DFT results

Formula, Space group, Case, Theory, Result
pyrophyllite dehydroxylate (Al2Si4O11), -, -, PBE, density ρ 2.32 g/cm3; ΔE vs. competing phases 28 meV atom⁻¹; cohesive energy 6.32 eV atom⁻¹
LuAuPb, Pnma, no spin, r²SCAN, density ρ 13.44 g/cm3; cohesive energy 4.01 eV atom⁻¹; DOS at the Fermi level 0.26 per eV per atom